Computed values

According to r2SCAN+rVV10, AlMe2Cl adsorbed on bare zinc-blende ZnS(110) (coverage 0.82 per nm², intact) has a closest bonding distance of adsorbate Cl to surface Zn of 2.41 angstrom, a closest bonding distance of adsorbate Al to surface S of 2.41 angstrom, a largest change in Al-Cl bond length on adsorption of 0.133 angstrom and a largest change in Al-C bond length on adsorption of 0.031 angstrom.
At the r2SCAN+rVV10 level, HfCl4 on hydroxylated wz-ZnO(10-10) (3.0 terminal OH, 3.0 bridging OH, 3.0 H2O per nm²) (coverage 0.75 per nm², intact) (remark: a bond of the surface opens) shows a closest bonding distance of adsorbate Cl to surface Zn of 2.35 angstrom, a closest bonding distance of adsorbate Hf to surface O of 2.08 angstrom, an O-H(surf)···Cl hydrogen bond length (shortest, H···Cl) of 2.27 angstrom and a largest change in Hf-Cl bond length on adsorption of 0.388 angstrom.